{"formula": "iPrOH adsorbed on bare Ru(0001)", "case": "coverage 0.99 per nm², intact", "xc": "vdW-DF2", "min. d(O–Ru), adsorbate O to surface Ru [Å]": 2.37}